Simulation summary

Q: What does PBEsol ΔSCF on r2SCAN+rVV10 geometries give for an N atom (in C6H18N3Ti; bonded to 2 C and Ti, and to Ga of the surface) of the adsorbed product of the step O-H* + Ti(NMe2)4 → O-Ti(NMe2)3* + HNMe2 on amorphous InGaZnO₄ with 6.9 OH groups/nm² (θ = 0.86 nm⁻²) (remark: its lab check passed, but had no case like this; one small patch, and a learned potential made the glass; the surface is metastable, as it has a lower form; the product may have lower forms)?
A: The N 1s XPS peak position on a binding-energy scale zeroed at the adsorbate-free surface's vacuum level and calibrated with one measured line is 403.48 eV.

Q: What does DFT (PBEsol) give for Cu_5 adsorbed on pristine β-Mo₂N(001) (most stable flat-lying geometry)?
A: The d_min(Cu-Cu) in the cluster is 2.75 Å, the shortest bond length to surface N is 1.96 Å, the Bader charge transfer from the cluster to the support (positive when the cluster loses electrons) is -0.94 e, the net Hirshfeld spin moment of the cluster is 0.0 Bohr magnetons and the adhesion energy from a single-point free-cluster reference at the supported geometry (positive if bound) is 13.34 eV.

Q: What does ωB97M(2)//PBE0-D3(BJ) give for the gas-phase reaction GeCl2(NH3) → GeCl2 + NH3 (remark: not checked against measurements)?
A: The reaction enthalpy for bond cleavage at 298 K is 83.9 kJ mol⁻¹.

Task: estimate the r2SCAN+rVV10 result for dichlorobis(cyclopentadienyl)hafnium adsorbed on a full inhibitor layer of aniline (bound by aniline → C6H6N* + ½ H2; 5.4 per nm²), less one molecule per cell, on bare Cu(111) surface (1.48 nm² supercell).
Answer: minimum Hf(molecule)–H(inhibitor) distance 3.28 Å, vertical distance of the precursor's Hf above the undisturbed layer's highest heavy atom 3.6 Å and net charge of the adsorbed molecule by Bader charge analysis 0.00 e

Task: estimate the ωB97M-V/SMD//B3LYP-D4 result for the fourth transition state in the aqueous cleavage of the Si-Si bond of SiH2-SiH2 in the ring SiH2(SiH2)4 (a cluster model of amorphous silicon) by F⁻ (3 further explicit waters, etchant at 1 mol/L, associative path; at this point: H transfer).
Answer: IAO charge on the central Si atom 0.89 e and IAO partial charge of the leaving silicon atom -0.13 e

Q: What does PBE0-D3(BJ)/SMD//B3LYP-D4 with no outer waters give for the aqueous equilibrium [In(H2O)6]³⁺ + C6H5O7³⁻ ⇌ [In(C6H5O7)(H2O)3] + 3 H2O (ligand, in any protonation state: citrate) (remark: the same calculation in ωB97M-V/SMD missed its lab check; the method's mean absolute error on like measurements is 8.8 log units)?
A: The log₁₀ K_bind (25 °C) is 31.3.

Task: estimate the r2SCAN + Boltzmann transport with a constant mean free path result for α-zirconium (r2SCAN-relaxed structure) (remark: this method missed its lab check).
Answer: ordinary Hall effect (OHE) coefficient in a weak a-axis magnetic field at 295 K (negative for electrons) -2.91 ×10⁻¹⁰ m³/C, weak-field ordinary Hall constant at 295 K for a c-axis field (positive if hole-like) 0.925 ×10⁻¹⁰ m³/C and ordinary ⟨R_H⟩ (295 K, B → 0, orientation average) -1.63 ×10⁻¹⁰ m³/C

Q: What does PBE0-D3(BJ)//ωB97X-D3(BJ) give for the gas-phase dissociation SnMe3(CF3) → SnMe3 + CF3 (remark: not checked against measurements)?
A: The BDE at 0 K is 2.89 eV.

Task: estimate the a collision-limit estimate on ωB97M-V//PBE0-D3(BJ) result for the gas-phase reaction Fe(guan)3 → Fe(guan)2 + guan (guan: N,N'-diisopropyl-2-dimethylamidoguanidinato) (remark: not checked against measurements; a ground state's spin is unsure).
Answer: maximum possible log10 k∞ at 200 °C, k∞ in s⁻¹ 4.5, maximum possible log10 k∞ at 300 °C, k∞ in s⁻¹ 7.6 and maximum possible log10 k∞ at 400 °C, k∞ in s⁻¹ 9.8

Task: estimate the rev-vdW-DF2 result for SiH₃N(CH₃)₂(ads) → N(CH₃)₂(ads) + SiH₃(ads) on C54-phase TiSi₂(111) with Si termination (remark: this method missed its lab check; only an estimate, as no saddle converged).
Answer: E_TS − E_IS, with the adsorbed reactant as initial state 0.35 eV and transition-state energy relative to the gas-phase reactant -0.68 eV

Task: estimate the PW6B95-D3(BJ)//ωB97X-D3(BJ) result for the bimolecular gas-phase exchange TaF₅ + Zn(C₂H₅)₂ → Ta(C₂H₅)F₄ + Zn(C₂H₅)F (remark: not checked against measurements).
Answer: reaction enthalpy ΔH_r (298 K) 39.1 kJ mol⁻¹

Task: estimate the r2SCAN + Boltzmann transport with a constant relaxation time result for HfGe₂ (hafnium digermanide) (No. 63) (r2SCAN-relaxed structure, c < a < b) (remark: this method missed its lab check on Hall coefficients for a constant mean free path; so anisotropic that a polycrystal's value can lie far from the mean).
Answer: ordinary Hall effect (OHE) coefficient in a weak a-axis magnetic field at 295 K (negative for electrons) -24.5 ×10⁻¹⁰ m³/C, ordinary R_H at 295 K (H ∥ b, low-field limit, negative if electron-like) -4.30 ×10⁻¹⁰ m³/C, weak-field ordinary Hall constant at 295 K for a c-axis field (positive if hole-like) -27.9 ×10⁻¹⁰ m³/C and ordinary ⟨R_H⟩ (295 K, B → 0, orientation average) -18.9 ×10⁻¹⁰ m³/C

Task: estimate the PBEsol on HSE06 geometries result for P_N-Vac_N in wurtzite gallium nitride (charge 0, spin 1/2, about Cs symmetry, nucleus: Ga with 3 N at 1.94 to 1.99 Å, with the most spin, mean of 2 alike) (remark: the isotropic part lacks core polarization).
Answer: A_iso(⁶⁹Ga) 727 MHz and axial hyperfine coupling constant b of ⁶⁹Ga (with A∥ = a + 2b) 31.6 MHz

Q: What does ωB97M-V/SMD//B3LYP-D4 give for the aqueous cleavage of the Sn-O bond of Sn(OH)3-OSn(OH)3 (a cluster model of SnO2) by F⁻ (1 further explicit water, etchant at 1 mol/L, a path on which the metal first binds the new group) (remark: this method missed its lab check; includes the metal's uptake of water; the metal may hold too few waters; with so few waters the separated reactants lie too high, so the etchant seems too reactive; forms with a further bridge, which can be much lower, were left out)?
A: The electronic complexation energy (reactant complex minus separated reactants) is -104.7 kJ mol⁻¹, the ΔE_elec of TS1 (Sn–F formation, H transfer) vs. separated reactants is -106.4 kJ mol⁻¹, the relative electronic energy of IM1 with the bond uncleaved and a new non-water group on the metal center (separated reactants as zero) is -156.6 kJ mol⁻¹, the TS2 electronic energy (H transfer, vs. free reactants) is -97.6 kJ mol⁻¹, the ΔE_el of INT2 vs. separated reactants (scissile bond intact, new non-aqua ligand on the metal) is -179.3 kJ mol⁻¹ and the third-step (Sn–O bond scission) transition-state electronic energy relative to the reactants at infinite separation is -109.2 kJ mol⁻¹.

Q: What does RPBE//PBE0-D3(BJ) give for the gas-phase reaction AlH2(dmap) → AlH2(CH3N(CH2)CH3) + CH3CHO (dmap: 1-dimethylamino-2-propoxide) (remark: not checked against measurements)?
A: The heat of reaction, ΔH, at 298 K is 179.7 kJ mol⁻¹.

Q: What does optB88-vdW//rev-vdW-DF2 give for the reaction H2* + O* → OH* + H* on Mo(110) precovered with 10.7 O per nm² (1.12 nm² cell) (remark: not checked against measurements; the layer rearranges into a lower form than its reference; the layer has a lower arrangement that the search missed)?
A: The reaction energy relative to isolated adsorbed species, without coadsorbate interactions is -0.19 eV.